First-principles data

surface reaction HCOOH_ads → HCOO_ads + H_ads on Ru(0001) with 9.8 × 10¹⁴ cm⁻² of preadsorbed O, in-plane cell area 1.02 nm² by harmonic transition-state theory on optB88-vdW//rev-vdW-DF2 (remark: the same calculation in rev-vdW-DF2 missed its lab check on clean surfaces' barriers) → base-10 logarithm of the forward reaction rate constant in s⁻¹ at 200 °C 6.1, base-10 logarithm of the forward reaction rate constant in s⁻¹ at 300 °C 7.2, base-10 logarithm of the forward reaction rate constant in s⁻¹ at 400 °C 8.0, 300 °C reverse rate constant per site at unit coverages, log10(k/s⁻¹) 4.5
the reaction Al(CH3CH(CH2)CH3)Cl* → AlCl* + CH3CH(CH2)CH3* on Al/Cu-terminated η2-CuAl(001) (axes b < c < a) by harmonic transition-state theory on optB88-vdW//rev-vdW-DF2 (remark: the same calculation in rev-vdW-DF2 missed its lab check on barriers; the saddle has no imaginary mode on a rigid slab) → base-10 logarithm of the forward reaction rate constant in s⁻¹ at 200 °C 6.7, base-10 logarithm of the forward reaction rate constant in s⁻¹ at 300 °C 7.7, base-10 logarithm of the forward reaction rate constant in s⁻¹ at 400 °C 8.5, 300 °C reverse rate constant per site at unit coverages, log10(k/s⁻¹) 7.4
the reaction Co(Me-amd)2* → Co(CH3NC(CH3)NCH2)(Me-amd)* + H* on Co/Si-terminated CoSi(100) precovered with 5.1 CH3 per nm², 1.56 nm² cell, Me-amd: N,N'-dimethylacetamidinate by harmonic transition-state theory on RPBE//rev-vdW-DF2 (remark: may be too fast, as any rise to the separated fragments isn't counted; the reactant is unbound in this method, so this means little) → base-10 logarithm of the forward reaction rate constant in s⁻¹ at 200 °C -1.1, base-10 logarithm of the forward reaction rate constant in s⁻¹ at 300 °C 1.3, base-10 logarithm of the forward reaction rate constant in s⁻¹ at 400 °C 3.0
reaction TiCpCl3* → TiCl3* + (Cp)* on Al-terminated Al3Ti(110) precovered with 7.1 CH3 per nm², in-plane cell area 1.4 nm² by harmonic transition-state theory on RPBE//rev-vdW-DF2 (remark: an adsorbed state may be short-lived; the layer has a lower arrangement that the search missed; the program warned about an electronic state; the layer rearranges into a lower form than its reference; the search may have missed a lower arrangement of the layer; the layer is metastable; only an estimate, as no saddle converged; may be too fast, as any rise to the separated fragments isn't counted; the reactant is unbound in this method, so this means little) → base-10 logarithm of the forward reaction rate constant in s⁻¹ at 200 °C -40.8, base-10 logarithm of the forward reaction rate constant in s⁻¹ at 300 °C -31.3, base-10 logarithm of the forward reaction rate constant in s⁻¹ at 400 °C -24.7
reaction SiH3N(CH3)2* → SiH2N(CH3)2* + H* on Si-terminated PtSi(011) (axes b < a < c) precovered with 3.8 CH3 per nm², in-plane cell area 1.58 nm² by harmonic transition-state theory on r2SCAN+rVV10//rev-vdW-DF2 (remark: the same calculation in rev-vdW-DF2 missed its lab check on clean surfaces' barriers; may be too fast, as any rise to the separated fragments isn't counted) → base-10 logarithm of the forward reaction rate constant in s⁻¹ at 200 °C 8.4, base-10 logarithm of the forward reaction rate constant in s⁻¹ at 300 °C 9.1, base-10 logarithm of the forward reaction rate constant in s⁻¹ at 400 °C 9.5
dissociation of adsorbed HfNI into adsorbed HfI and N on Hf/N-terminated HfN(100) by harmonic transition-state theory on optB88-vdW//rev-vdW-DF2 (remark: the same calculation in rev-vdW-DF2 missed its lab check on barriers) → base-10 logarithm of the forward reaction rate constant in s⁻¹ at 200 °C -24.6, base-10 logarithm of the forward reaction rate constant in s⁻¹ at 300 °C -18.2, base-10 logarithm of the forward reaction rate constant in s⁻¹ at 400 °C -13.7, 300 °C reverse rate constant per site at unit coverages, log10(k/s⁻¹) 6.5
the reaction CF3C(O)2CHC(CF3)O* → CHC(CF3)O* + CF3C(O)O* on Rh(100) by harmonic transition-state theory on rev-vdW-DF2 (remark: this method missed its lab check on barriers) → base-10 logarithm of the forward reaction rate constant in s⁻¹ at 200 °C 7.5, base-10 logarithm of the forward reaction rate constant in s⁻¹ at 300 °C 8.6, base-10 logarithm of the forward reaction rate constant in s⁻¹ at 400 °C 9.3, 300 °C reverse rate constant per site at unit coverages, log10(k/s⁻¹) -1.4
the reaction cyclo[C(CHO)CHCHCHCH]* + O* → cyclo[C(CO)CHCHCHCH]* + OH* on Pt(111) by harmonic transition-state theory on rev-vdW-DF2 (remark: this method missed its lab check on barriers) → log10 of the forward rate constant in s⁻¹ at 200 °C, per site at unit coverages 0.6, log10 of the forward rate constant in s⁻¹ at 300 °C, per site at unit coverages 2.8, log10 of the forward rate constant in s⁻¹ at 400 °C, per site at unit coverages 4.4, 300 °C reverse rate constant per site at unit coverages, log10(k/s⁻¹) -1.8
reaction Ni(CH2CHCH2)(Cp)* → Ni(CH2CHCH)(Cp)* + H* on Al-terminated NiAl(100) by harmonic transition-state theory on optB88-vdW//rev-vdW-DF2 (remark: the same calculation in rev-vdW-DF2 missed its lab check on barriers; the barrier may be too low, as DFT didn't follow the whole path) → base-10 logarithm of the forward reaction rate constant in s⁻¹ at 200 °C 5.4, base-10 logarithm of the forward reaction rate constant in s⁻¹ at 300 °C 6.7, base-10 logarithm of the forward reaction rate constant in s⁻¹ at 400 °C 7.5, 300 °C reverse rate constant per site at unit coverages, log10(k/s⁻¹) 2.8, log10 of the fraction of gas-phase collisions with the surface that lead to reaction at 300 °C 0.0
the reaction Ti(N(CH3)2)2Cl2* + H* → Ti(N(CH3)2)Cl2* + HN(CH3)2* on Si/Ti-terminated Ti5Si3(0001) by harmonic transition-state theory on r2SCAN+rVV10//rev-vdW-DF2 (remark: the same calculation in rev-vdW-DF2 missed its lab check on barriers; run without spin, with rev-vdW-DF2's change with spin added; the program warned about an electronic state; the barrier may be far too high, as the path may not begin at the reactant's lowest pose) → log10 of the forward rate constant in s⁻¹ at 200 °C, per site at unit coverages -9.2, log10 of the forward rate constant in s⁻¹ at 300 °C, per site at unit coverages -5.2, log10 of the forward rate constant in s⁻¹ at 400 °C, per site at unit coverages -2.3, 300 °C reverse rate constant per site at unit coverages, log10(k/s⁻¹) 1.1
HCl* → Cl* + H* on NbSi2(10-12), Si termination, O precoverage 13.7 nm⁻², in-plane cell area 1.53 nm² by harmonic transition-state theory on RPBE//rev-vdW-DF2 (remark: the surface itself rearranges; the layer rearranges into a lower form than its reference; an adsorbed state may be short-lived; only a state on top of the layer, and a chemisorbed one may have been missed; the layer has a lower arrangement that the search missed; counts from the reactant's rearranged layer; the top may be too high, as its layer is in a higher form than the reactant's; may include a further rebuilding of the surface; a lower path, on which other bonds change too, may exist; no saddle, as the path falls straight to the products) → base-10 logarithm of the forward reaction rate constant in s⁻¹ at 200 °C 10.1, base-10 logarithm of the forward reaction rate constant in s⁻¹ at 300 °C 10.3, base-10 logarithm of the forward reaction rate constant in s⁻¹ at 400 °C 10.4
reaction Ti(CH3CH(CH3)O)4* → Ti(CH3CH(CH3)O)3* + CH3CH(CH3)O* on Si-terminated C54-TiSi2(111) precovered with 8.8 Si per nm², in-plane cell area 1.82 nm² by harmonic transition-state theory on r2SCAN+rVV10//rev-vdW-DF2 (remark: the same calculation in rev-vdW-DF2 missed its lab check on clean surfaces' barriers; the search may have missed a lower arrangement of the layer; the path may rise further; only an estimate, as no saddle converged; may be too fast, as any rise to the separated fragments isn't counted) → base-10 logarithm of the forward reaction rate constant in s⁻¹ at 200 °C 9.3, base-10 logarithm of the forward reaction rate constant in s⁻¹ at 300 °C 9.8, base-10 logarithm of the forward reaction rate constant in s⁻¹ at 400 °C 10.2, log10 of the fraction of gas-phase collisions with the surface that lead to reaction at 300 °C 0.0